Fe5Si (No. 164) by PBEsol+SOC → net magnetic moment μ 1.58 μB per atom
MgLa4Ru (F-43m), Mn substituting for Ru, 1 in 4 by BEEF-vdW (remark: doubtful: the moment doesn't fit the electron count, so bands are partly filled on this k-mesh) → total magnetic moment per cell 1.551 μB, max. atomic spin moment m_s 3.078 μB
Ga2S3 (No. 109) by DD-RSH-CAM → theoretical bandgap 4.40 eV; vs measured: Ga2S3 (α, monoclinic, Cc): optical gap 3.44 eV
ordered In1.5Al0.5O3 (No. 187) by hybrid DFT (HSE06) → theoretical widest DOS gap near the Fermi level E_F 2.780 eV, theoretical ε(lowest unoccupied) − ε(highest occupied) 2.780 eV
Hg2ZnSTe2(100) surface (No. 119), d_slab = 10.9 Å by HSEsol → theoretical minimum direct band gap 1.199 eV
ZrTiPd2Cu2In2 (P-4m2), Nb substituting for Zr, 1 in 4 by hybrid DFT (HSE06) → density of states N(E) averaged over approximately E_F ± 0.4 eV 0.287 states/eV per atom
Hf3MnN (Cmcm), (110) surface, 12.4 Å film by HISS → theoretical bandgap 0.00 eV
Zr4SiC2P (P-6m2) by DFT (r2SCAN) → average volume per atom 16.0 Å³/atom
Ba3Au4Cu2 (No. 12), iron incorporated on the copper sublattice, on 1 of 6 sublattice sites by HSE12s (remark: doubtful: the cell isn't fully relaxed) → density of states N(E) averaged over approximately E_F ± 0.4 eV 0.389 states/eV per atom, DOS spin polarization near E_F -2.30 %, total magnetic moment per cell 3.861 μB, max. atomic spin moment m_s 3.766 μB
KP2BiS6 (No. 4), neutral phosphorus-site vacancy (site 2 of 2), 40-atom simulation cell by DFT (r2SCAN) → total magnetic moment per cell 1 μB, max. atomic spin moment m_s 0.454 μB
Mn3Co7(101) surface (No. 123), d_slab = 4.8 Å by hybrid DFT (HSE06) (remark: not the ground state; doubtful) → net magnetic moment μ 2.55 μB per atom
CaFeNiAs2(100) surface (No. 119), d_slab = 6.0 Å by HSEsol (remark: not the ground state) → density of states N(E) averaged over approximately E_F ± 0.2 eV 0.298 states/eV per atom, DOS spin polarization near E_F 30.61 %, max. atomic spin moment m_s 3.162 μB
Hf5Fe4Al(110) surface (No. 123), d_slab = 8.8 Å by DFT (PBEsol) → net magnetic moment μ 0.07 μB per atom
Hf6O (No. 148) by DFT (PBEsol) → density of states N(E) averaged over approximately E_F ± 0.4 eV 0.590 states/eV per atom
In3Ga2Te3Se2 (I4/mmm) by optPBE-vdW → density of states N(E) averaged over approximately E_F ± 0.2 eV 0.410 states/eV per atom
SrPdIn (No. 157), neutral strontium-site vacancy, vs. pure elements, 27 atoms/cell by DFT (r2SCAN) → formation energy E_f 2.59 eV